* ordered CdSe₀.₂Te₀.₈ in R3m: r²SCAN (remark: doubtful: it includes the strain energy of another functional's geometry) ΔHf -0.59 eV per atom
* Cd3 Mg3 S4 Se8 Zn6 in Cm: rVV10 (remark: doubtful: it includes the strain energy of another functional's geometry) ΔHf -0.84 eV per atom
* ordered GaTe₀.₅S₀.₅ in R3m, nanosheet, 1L nanosheet: rev-vdW-DF2 ΔHf -0.41 eV per atom
* Ge1 Nb1 Si3 Ti1 in C2: GGA-PBEsol ΔHf -0.60 eV per atom
* K3MgCd2F9 in P-3m1: PET-MAD-S 1.6 (machine-learned potential) ΔHf -3.01 eV per atom
* SnSb2Te4 in R-3m, sheet, 1 layer: rVV10 ΔHf -0.11 eV per atom
* As4 Cd1 In2 Se1 Tl2 in R3m: GGA-PBE ΔHf -0.15 eV per atom
* Ge2 Si6 V1 W3 in C2/m: GGA-PBE (remark: doubtful: it includes the strain energy of another functional's geometry) ΔHf -0.22 eV per atom
* Mo1 P2 in Cmc2₁: SevenNet-l3i5 (machine-learned potential) ΔHf -0.57 eV per atom
* Ga1 In1 O3 in R32: GGA-PBE ΔHf -1.65 eV per atom
* Sn2RhVTe6, sheet: PET-OMat-S (machine-learned potential) ΔHf -0.20 eV per atom
* Zr2TiSnN4Cl4 in Fmm2, sheet, 1 layer: PBE+D3(BJ) ΔHf -1.32 eV per atom
* Hf1 Nb1 O8 Ti1 V1 in Cm: GGA-PBEsol ΔHf -2.90 eV per atom
* C5 Hf2 Nb1 Ti2 in Imm2: GGA-PBE (remark: doubtful: it includes the strain energy of another functional's geometry) ΔHf -0.85 eV per atom
* ordered NbS₁.₅Te₀.₅ in Pmn2₁: PET-OMat-S (machine-learned potential) (remark: doubtful: it includes the strain energy of another functional's geometry) ΔHf -0.86 eV per atom
* wurtzite-derived ZnSiN₂: PET-OMAD-S (machine-learned potential) ΔHf -0.93 eV per atom
* ordered In₀.₅Al₀.₅P₀.₅Sb₀.₅ in P3m1: SevenNet-0 (machine-learned potential) ΔHf -0.21 eV per atom
* Br1 Cl3 Cs2 I2 Ti1 in Cm: optB88-vdW ΔHf -1.94 eV per atom
* C2 Ge3 in Cm: PBE+D3(BJ) (remark: doubtful: it includes the strain energy of another functional's geometry) ΔHf 0.61 eV per atom
* ordered W₀.₅Mo₀.₅S₀.₅Se₁.₅ in Pmn2₁, nanosheet, 1L nanosheet: PBE+D3(BJ) ΔHf -0.61 eV per atom
* Ge1 Mg2 O2 Se2 in Cm: GGA-PBE (remark: doubtful: it includes the strain energy of another functional's geometry) ΔHf -1.41 eV per atom
* K3 Nb1 O9 Sb1 Ta1 in Amm2: GGA-PBEsol ΔHf -2.33 eV per atom
* ordered ZnS₀.₅Se₀.₅ in Cm: r²SCAN ΔHf -0.92 eV per atom
* S2 Sn1 in I-42d: GGA-PBEsol ΔHf -0.32 eV per atom; vs measured: S2 Sn1 (hexagonal, P-3m1): formation enthalpy -153.6 kJ/mol, or -0.5307 eV/atom (298.15 K)
* As1 Nb1 in I4₁md: GGA-PBE ΔHf -0.69 eV per atom
* Cr3MoFeCoB4 in Pm: SevenNet-l3i5 (machine-learned potential) ΔHf -0.42 eV per atom
* B1 Ni5 Si2 Ti1 in Amm2: MACE-MPA-0 (machine-learned potential) ΔHf -0.46 eV per atom
* Pb3 S1 Sn1 Te3 in P4/mmm: MACE-MPA-0 (machine-learned potential) ΔHf -0.37 eV per atom
* Cs5 Sb3 Sr2 in I4/mmm: SevenNet-l3i5 (machine-learned potential) ΔHf -0.59 eV per atom
* Ag1 In1 Te2 in R-3m: GGA-PBEsol ΔHf -0.17 eV per atom; vs measured: Ag1 In1 Te2 (I-42d): formation enthalpy -123 kJ/mol, or -0.3187 eV/atom
* Al2 C1 S1 in R3m: GGA-PBEsol (remark: doubtful: it includes the strain energy of another functional's geometry) ΔHf -0.45 eV per atom
* Mo1 Nb1 S4 in Cm: SevenNet-0 (machine-learned potential) (remark: doubtful: it includes the strain energy of another functional's geometry) ΔHf -0.94 eV per atom